Within binary-encounter-Bethe (BEB) theory on Hartree-Fock orbitals with an ωB97M-V threshold, gaseous Cr(C6H6)(CO)2 (name: (benzene)dicarbonylchromium) (remark: not checked against measurements; a ground state's spin is unsure) is found to have a Maxwellian EII rate coefficient at kT_e = 2 eV of 1.4e-15 m³/s, a Maxwellian EII rate coefficient at kT_e = 3 eV of 6.4e-15 m³/s, a Maxwellian EII rate coefficient at kT_e = 5 eV of 3e-14 m³/s and a Maxwellian EII rate coefficient at kT_e = 10 eV of 1.4e-13 m³/s. gaseous BMe3(NH3) (name: amminetrimethylboron) was studied in binary-encounter-Bethe (BEB) theory on G0W0 levels//ωB97X-D3(BJ) (remark: not checked against measurements), where its Maxwellian EII rate coefficient at kT_e = 2 eV equals 3.9e-16 m³/s, its Maxwellian EII rate coefficient at kT_e = 3 eV equals 3.3e-15 m³/s, its Maxwellian EII rate coefficient at kT_e = 5 eV equals 2.2e-14 m³/s and its Maxwellian EII rate coefficient at kT_e = 10 eV equals 1.1e-13 m³/s. Within binary-encounter-Bethe (BEB) theory on G0W0 levels//ωB97X-D3(BJ), gaseous GeCl (name: chlorogermylidyne radical) (remark: not checked against measurements) is found to have a Maxwellian EII rate coefficient at kT_e = 2 eV of 6.3e-16 m³/s, a Maxwellian EII rate coefficient at kT_e = 3 eV of 3.5e-15 m³/s, a Maxwellian EII rate coefficient at kT_e = 5 eV of 1.7e-14 m³/s and a Maxwellian EII rate coefficient at kT_e = 10 eV of 7e-14 m³/s. gaseous ZnClI (name: chloroiodozinc) was studied in binary-encounter-Bethe (BEB) theory on G0W0 levels//ωB97X-D3(BJ) (remark: not checked against measurements), where its Maxwellian EII rate coefficient at kT_e = 2 eV equals 3.7e-16 m³/s, its Maxwellian EII rate coefficient at kT_e = 3 eV equals 3e-15 m³/s, its Maxwellian EII rate coefficient at kT_e = 5 eV equals 1.9e-14 m³/s and its Maxwellian EII rate coefficient at kT_e = 10 eV equals 9e-14 m³/s. Within binary-encounter-Bethe (BEB) theory on G0W0 levels//ωB97X-D3(BJ), gaseous Ru(dmbd)(CO)2 (name: dicarbonyl(2,3-dimethylbutadiene)ruthenium) (remark: not checked against measurements) is found to have a Maxwellian EII rate coefficient at kT_e = 2 eV of 1.2e-15 m³/s, a Maxwellian EII rate coefficient at kT_e = 3 eV of 7.8e-15 m³/s, a Maxwellian EII rate coefficient at kT_e = 5 eV of 4.3e-14 m³/s and a Maxwellian EII rate coefficient at kT_e = 10 eV of 2.1e-13 m³/s. Within binary-encounter-Bethe (BEB) theory on G0W0 levels//ωB97X-D3(BJ), gaseous Sc(vinyl)3 (name: trivinylscandium) (remark: not checked against measurements) is found to have a Maxwellian EII rate coefficient at kT_e = 2 eV of 8.3e-16 m³/s, a Maxwellian EII rate coefficient at kT_e = 3 eV of 5.9e-15 m³/s, a Maxwellian EII rate coefficient at kT_e = 5 eV of 3.3e-14 m³/s and a Maxwellian EII rate coefficient at kT_e = 10 eV of 1.6e-13 m³/s. Within binary-encounter-Bethe (BEB) theory on G0W0 levels//ωB97X-D3(BJ), gaseous ZnMeBr (name: bromo(methyl)zinc) (remark: not checked against measurements) is found to have a Maxwellian EII rate coefficient at kT_e = 2 eV of 3e-16 m³/s, a Maxwellian EII rate coefficient at kT_e = 3 eV of 2.5e-15 m³/s, a Maxwellian EII rate coefficient at kT_e = 5 eV of 1.6e-14 m³/s and a Maxwellian EII rate coefficient at kT_e = 10 eV of 7.8e-14 m³/s. gaseous IrOI2 (name: diiodooxoiridium) was studied in binary-encounter-Bethe (BEB) theory on G0W0 levels//ωB97X-D3(BJ) (remark: not checked against measurements), where its Maxwellian EII rate coefficient at kT_e = 2 eV equals 8e-16 m³/s, its Maxwellian EII rate coefficient at kT_e = 3 eV equals 5.8e-15 m³/s, its Maxwellian EII rate coefficient at kT_e = 5 eV equals 3.3e-14 m³/s and its Maxwellian EII rate coefficient at kT_e = 10 eV equals 1.5e-13 m³/s. Within binary-encounter-Bethe (BEB) theory on G0W0 levels//ωB97X-D3(BJ), gaseous ZnHI (name: hydridoiodozinc) (remark: not checked against measurements) is found to have a Maxwellian EII rate coefficient at kT_e = 2 eV of 4.3e-16 m³/s, a Maxwellian EII rate coefficient at kT_e = 3 eV of 3.1e-15 m³/s, a Maxwellian EII rate coefficient at kT_e = 5 eV of 1.8e-14 m³/s and a Maxwellian EII rate coefficient at kT_e = 10 eV of 7.7e-14 m³/s. gaseous GaCl2(Me-amd) (name: dichloro(N,N'-dimethylacetamidinato)gallium) was studied in binary-encounter-Bethe (BEB) theory on G0W0 levels//ωB97X-D3(BJ) (remark: not checked against measurements), where its Maxwellian EII rate coefficient at kT_e = 2 eV equals 5.8e-16 m³/s, its Maxwellian EII rate coefficient at kT_e = 3 eV equals 4.8e-15 m³/s, its Maxwellian EII rate coefficient at kT_e = 5 eV equals 3.2e-14 m³/s and its Maxwellian EII rate coefficient at kT_e = 10 eV equals 1.7e-13 m³/s. Within binary-encounter-Bethe (BEB) theory on G0W0 levels//ωB97X-D3(BJ), gaseous ClNO (name: nitrosyl chloride) (remark: not checked against measurements) is found to have a Maxwellian EII rate coefficient at kT_e = 2 eV of 1.2e-16 m³/s, a Maxwellian EII rate coefficient at kT_e = 3 eV of 1.1e-15 m³/s, a Maxwellian EII rate coefficient at kT_e = 5 eV of 7.7e-15 m³/s and a Maxwellian EII rate coefficient at kT_e = 10 eV of 4.2e-14 m³/s. gaseous As(SiMe3)Cl2 (name: dichloro(trimethylsilyl)arsine) was studied in binary-encounter-Bethe (BEB) theory on G0W0 levels//ωB97X-D3(BJ) (remark: not checked against measurements), where its Maxwellian EII rate coefficient at kT_e = 2 eV equals 6.6e-16 m³/s, its Maxwellian EII rate coefficient at kT_e = 3 eV equals 5.4e-15 m³/s, its Maxwellian EII rate coefficient at kT_e = 5 eV equals 3.5e-14 m³/s and its Maxwellian EII rate coefficient at kT_e = 10 eV equals 1.8e-13 m³/s. Within binary-encounter-Bethe (BEB) theory on G0W0 levels//ωB97X-D3(BJ), gaseous AlH(OEt) (name: ethoxohydridoaluminium) (remark: not checked against measurements) is found to have a Maxwellian EII rate coefficient at kT_e = 2 eV of 4.9e-16 m³/s, a Maxwellian EII rate coefficient at kT_e = 3 eV of 3.2e-15 m³/s, a Maxwellian EII rate coefficient at kT_e = 5 eV of 1.8e-14 m³/s and a Maxwellian EII rate coefficient at kT_e = 10 eV of 8.5e-14 m³/s. Within binary-encounter-Bethe (BEB) theory on G0W0 levels//ωB97X-D3(BJ), gaseous GeCl3I (name: trichloroiodogermane) (remark: not checked against measurements) is found to have a Maxwellian EII rate coefficient at kT_e = 2 eV of 4.2e-16 m³/s, a Maxwellian EII rate coefficient at kT_e = 3 eV of 3.8e-15 m³/s, a Maxwellian EII rate coefficient at kT_e = 5 eV of 2.6e-14 m³/s and a Maxwellian EII rate coefficient at kT_e = 10 eV of 1.4e-13 m³/s. gaseous SiClBr2I (name: dibromochloroiodosilane) was studied in binary-encounter-Bethe (BEB) theory on G0W0 levels//ωB97X-D3(BJ) (remark: not checked against measurements), where its Maxwellian EII rate coefficient at kT_e = 2 eV equals 5.9e-16 m³/s, its Maxwellian EII rate coefficient at kT_e = 3 eV equals 5e-15 m³/s, its Maxwellian EII rate coefficient at kT_e = 5 eV equals 3.2e-14 m³/s and its Maxwellian EII rate coefficient at kT_e = 10 eV equals 1.6e-13 m³/s. gaseous C2H (name: ethynyl radical) was studied in binary-encounter-Bethe (BEB) theory on G0W0 levels//ωB97X-D3(BJ) (remark: not checked against measurements), where its Maxwellian EII rate coefficient at kT_e = 2 eV equals 7.2e-17 m³/s, its Maxwellian EII rate coefficient at kT_e = 3 eV equals 7.1e-16 m³/s, its Maxwellian EII rate coefficient at kT_e = 5 eV equals 5.1e-15 m³/s and its Maxwellian EII rate coefficient at kT_e = 10 eV equals 2.8e-14 m³/s. Within binary-encounter-Bethe (BEB) theory on Hartree-Fock orbitals with an ωB97M-V threshold, gaseous Mo(NtBu)2Br2 (name: dibromobis(tert-butylimido)molybdenum) (remark: not checked against measurements) is found to have a Maxwellian EII rate coefficient at kT_e = 2 eV of 7.5e-16 m³/s and a Maxwellian EII rate coefficient at kT_e = 3 eV of 6.4e-15 m³/s. gaseous CFBrI2 (name: bromofluorodiiodomethane) was studied in binary-encounter-Bethe (BEB) theory on G0W0 levels//ωB97X-D3(BJ) (remark: not checked against measurements), where its Maxwellian EII rate coefficient at kT_e = 2 eV equals 7.3e-16 m³/s, its Maxwellian EII rate coefficient at kT_e = 3 eV equals 5.5e-15 m³/s, its Maxwellian EII rate coefficient at kT_e = 5 eV equals 3.2e-14 m³/s and its Maxwellian EII rate coefficient at kT_e = 10 eV equals 1.4e-13 m³/s. gaseous TeCl(NMe2) (name: chloro(dimethylamido)tellurium) was studied in binary-encounter-Bethe (BEB) theory on G0W0 levels//ωB97X-D3(BJ) (remark: not checked against measurements), where its Maxwellian EII rate coefficient at kT_e = 2 eV equals 8.6e-16 m³/s, its Maxwellian EII rate coefficient at kT_e = 3 eV equals 5.5e-15 m³/s, its Maxwellian EII rate coefficient at kT_e = 5 eV equals 3e-14 m³/s and its Maxwellian EII rate coefficient at kT_e = 10 eV equals 1.4e-13 m³/s. gaseous Ni(CO)2(py) (name: dicarbonyl(pyridine)nickel) was studied in binary-encounter-Bethe (BEB) theory on G0W0 levels//ωB97X-D3(BJ) (remark: not checked against measurements), where its Maxwellian EII rate coefficient at kT_e = 2 eV equals 1.2e-15 m³/s, its Maxwellian EII rate coefficient at kT_e = 3 eV equals 6.6e-15 m³/s, its Maxwellian EII rate coefficient at kT_e = 5 eV equals 3.4e-14 m³/s and its Maxwellian EII rate coefficient at kT_e = 10 eV equals 1.6e-13 m³/s. gaseous Zr(OEt) (name: ethoxozirconium) was studied in binary-encounter-Bethe (BEB) theory on G0W0 levels//ωB97X-D3(BJ) (remark: not checked against measurements), where its Maxwellian EII rate coefficient at kT_e = 2 eV equals 3.7e-15 m³/s, its Maxwellian EII rate coefficient at kT_e = 3 eV equals 1.4e-14 m³/s, its Maxwellian EII rate coefficient at kT_e = 5 eV equals 4.8e-14 m³/s and its Maxwellian EII rate coefficient at kT_e = 10 eV equals 1.5e-13 m³/s. Within binary-encounter-Bethe (BEB) theory on G0W0 levels//ωB97X-D3(BJ), gaseous NCl3 (name: nitrogen trichloride) (remark: not checked against measurements) is found to have a Maxwellian EII rate coefficient at kT_e = 2 eV of 2e-16 m³/s, a Maxwellian EII rate coefficient at kT_e = 3 eV of 2e-15 m³/s, a Maxwellian EII rate coefficient at kT_e = 5 eV of 1.4e-14 m³/s and a Maxwellian EII rate coefficient at kT_e = 10 eV of 7.9e-14 m³/s. gaseous S(OH)2 (name: dihydroxosulfur) was studied in binary-encounter-Bethe (BEB) theory on G0W0 levels//ωB97X-D3(BJ) (remark: not checked against measurements), where its Maxwellian EII rate coefficient at kT_e = 2 eV equals 2.1e-16 m³/s, its Maxwellian EII rate coefficient at kT_e = 3 eV equals 1.6e-15 m³/s, its Maxwellian EII rate coefficient at kT_e = 5 eV equals 9.7e-15 m³/s and its Maxwellian EII rate coefficient at kT_e = 10 eV equals 4.9e-14 m³/s. gaseous MgCl(OEt) (name: chloro(ethoxo)magnesium) was studied in binary-encounter-Bethe (BEB) theory on G0W0 levels//ωB97X-D3(BJ) (remark: not checked against measurements), where its Maxwellian EII rate coefficient at kT_e = 2 eV equals 3.2e-16 m³/s, its Maxwellian EII rate coefficient at kT_e = 3 eV equals 2.8e-15 m³/s, its Maxwellian EII rate coefficient at kT_e = 5 eV equals 1.9e-14 m³/s and its Maxwellian EII rate coefficient at kT_e = 10 eV equals 9.9e-14 m³/s. gaseous WCl(OH) (name: chloro(hydroxo)tungsten) was studied in binary-encounter-Bethe (BEB) theory on G0W0 levels//ωB97X-D3(BJ) (remark: not checked against measurements; a ground state's spin is unsure), where its Maxwellian EII rate coefficient at kT_e = 2 eV equals 9.9e-16 m³/s, its Maxwellian EII rate coefficient at kT_e = 3 eV equals 5.3e-15 m³/s, its Maxwellian EII rate coefficient at kT_e = 5 eV equals 2.5e-14 m³/s and its Maxwellian EII rate coefficient at kT_e = 10 eV equals 1e-13 m³/s. gaseous RhMeCl2 (name: dichloro(methyl)rhodium) was studied in binary-encounter-Bethe (BEB) theory on G0W0 levels//ωB97X-D3(BJ) (remark: not checked against measurements; a ground state's spin is unsure), where its Maxwellian EII rate coefficient at kT_e = 2 eV equals 3.7e-16 m³/s, its Maxwellian EII rate coefficient at kT_e = 3 eV equals 3.3e-15 m³/s, its Maxwellian EII rate coefficient at kT_e = 5 eV equals 2.2e-14 m³/s and its Maxwellian EII rate coefficient at kT_e = 10 eV equals 1.1e-13 m³/s. Within binary-encounter-Bethe (BEB) theory on G0W0 levels//ωB97X-D3(BJ), gaseous Se(CF3)2 (name: bis(trifluoromethyl)selenium) (remark: not checked against measurements) is found to have a Maxwellian EII rate coefficient at kT_e = 2 eV of 1.3e-16 m³/s, a Maxwellian EII rate coefficient at kT_e = 3 eV of 1.2e-15 m³/s, a Maxwellian EII rate coefficient at kT_e = 5 eV of 9.6e-15 m³/s and a Maxwellian EII rate coefficient at kT_e = 10 eV of 6.3e-14 m³/s. gaseous SnH(NH2)2 (name: diamidohydridotin) was studied in binary-encounter-Bethe (BEB) theory on G0W0 levels//ωB97X-D3(BJ) (remark: not checked against measurements), where its Maxwellian EII rate coefficient at kT_e = 2 eV equals 5.9e-16 m³/s, its Maxwellian EII rate coefficient at kT_e = 3 eV equals 3.7e-15 m³/s, its Maxwellian EII rate coefficient at kT_e = 5 eV equals 1.9e-14 m³/s and its Maxwellian EII rate coefficient at kT_e = 10 eV equals 8.6e-14 m³/s. Within binary-encounter-Bethe (BEB) theory on G0W0 levels//ωB97X-D3(BJ), gaseous InBr3 (name: indium tribromide) (remark: not checked against measurements) is found to have a Maxwellian EII rate coefficient at kT_e = 2 eV of 4.7e-16 m³/s, a Maxwellian EII rate coefficient at kT_e = 3 eV of 4.1e-15 m³/s, a Maxwellian EII rate coefficient at kT_e = 5 eV of 2.7e-14 m³/s and a Maxwellian EII rate coefficient at kT_e = 10 eV of 1.3e-13 m³/s. Within binary-encounter-Bethe (BEB) theory on G0W0 levels//ωB97X-D3(BJ), gaseous YCl3(C2H4) (name: trichloro(ethylene)yttrium) (remark: not checked against measurements) is found to have a Maxwellian EII rate coefficient at kT_e = 2 eV of 4.2e-16 m³/s, a Maxwellian EII rate coefficient at kT_e = 3 eV of 3.9e-15 m³/s, a Maxwellian EII rate coefficient at kT_e = 5 eV of 2.7e-14 m³/s and a Maxwellian EII rate coefficient at kT_e = 10 eV of 1.4e-13 m³/s. gaseous CClBrI2 (name: bromochlorodiiodomethane) was studied in binary-encounter-Bethe (BEB) theory on G0W0 levels//ωB97X-D3(BJ) (remark: not checked against measurements), where its Maxwellian EII rate coefficient at kT_e = 2 eV equals 8.8e-16 m³/s, its Maxwellian EII rate coefficient at kT_e = 3 eV equals 6.6e-15 m³/s, its Maxwellian EII rate coefficient at kT_e = 5 eV equals 3.8e-14 m³/s and its Maxwellian EII rate coefficient at kT_e = 10 eV equals 1.7e-13 m³/s. Within binary-encounter-Bethe (BEB) theory on G0W0 levels//ωB97X-D3(BJ), gaseous MoCl5(OMe2) (name: pentachloro(dimethyl ether)molybdenum) (remark: not checked against measurements) is found to have a Maxwellian EII rate coefficient at kT_e = 2 eV of 6.9e-16 m³/s, a Maxwellian EII rate coefficient at kT_e = 3 eV of 6.1e-15 m³/s, a Maxwellian EII rate coefficient at kT_e = 5 eV of 4.2e-14 m³/s and a Maxwellian EII rate coefficient at kT_e = 10 eV of 2.2e-13 m³/s.